Calculations on monoclinic Ge1 Hf1 N8 Si4 in Pm with r2SCAN yield a ⟨dNN⟩ (Hf site, 4-fold coordination) of 1.976 Å. With HSE06+D3(BJ), we obtain for orthorhombic C₂H₆I₅SeTa in Cmc2₁ a calculated energy band gap of 1.98 eV.